Crystal; Space group; System; Theory; Remark; Result; lab value
(100) Ga2MgY2 surface; P4/mbm, tetragonal; film thickness 14.6 Å; DFT-LDA; -; electronic DOS in a window of about ±0.2 eV centered on the Fermi energy 0.862 states/eV per atom; -
Li6O6U; R-3m, rhombohedral; Cl_O defect, 1 of 24 replaced; GGA-PBEsol; -; "cell spin magnetic moment 1 Bohr magnetons; highest spin magnetic moment among all atomic sites 0.523 Bohr magnetons"; -
Ca2O8V3; C2/m, monoclinic; -; r2SCAN meta-GGA; -; total magnetic moment per atom 0.2 μ_B/atom; -
CaLa2Pd; -; (100) film, about 11 Å thick (on the ordered crystal's own axes), with Mg for the outermost Ca; GGA-PBEsol; -; electronic DOS in a window of about ±0.2 eV centered on the Fermi energy 1.142 states/eV per atom; -
LaNiRhSn2; P4/nmm, tetragonal; -; HSE06 hybrid DFT; -; calculated VBM–CBM gap 0.0 eV; -
O4SiZn2; I-42m, tetragonal; -; GGA-PBEsol; -; calculated VBM–CBM gap 2.6 eV; O4SiZn2 (willemite, R-3): band gap = 5.4 eV
FeNiO6Sr2; Fm-3m, cubic; -; GGA-PBEsol; doubtful; spin polarisation near the Fermi level -22.81 %; -
BrCuO2Sr2; R-3m, rhombohedral; Te_Br defect, 1 of 4 replaced; r2SCAN meta-GGA; -; "lattice constant a 4.053 angstrom; unit cell dimension c 28.80 angstrom; ⟨d_NN⟩ (dopant site, 6-fold coordination) 3.292 angstrom; ΔV/V (per-atom volumes) 2.208 %"; -
BiF2Sr2; I4/mmm, tetragonal; neutral V_Sr defect, 25-atom host supercell, chemical potentials taken from the elemental phases; HSE06 hybrid DFT; doubtful: it includes the strain energy of another functional's geometry; energy of formation 3.9 eV; -
(100) AsCuIn2Te2 surface; I-4m2, tetragonal; film thickness 8.7 Å; r2SCAN meta-GGA; -; electron affinity (EA) 4.1 eV; -
Al4As4GaN; Cm, monoclinic; -; r2SCAN meta-GGA; -; heat of formation -0.6 eV per atom; -
AlBP2; Pmn21; In substituting for Al, 1 in 8; r²SCAN+D4; -; substitution energy 1.3 eV; -